Computed values

Within harmonic transition-state theory on RPBE//rev-vdW-DF2, the reaction SiH3F* → SiH2F* + H* on Ni/Si-terminated NiSi(010) (axes b < a < c) (remark: a bond is so stretched that an adsorbate may be little more than its pieces; the barrier may be too low, as DFT didn't follow the whole path) is found to have a log10 k_b (s⁻¹ per site, unit coverages) at 300 °C of 6.8.